DFT results

HfSnS₂Se₂ (C2)
functional: PBEsol
remark: without LO-TO splitting
maximum zone-center phonon frequency (no LO-TO splitting): 357 cm^-1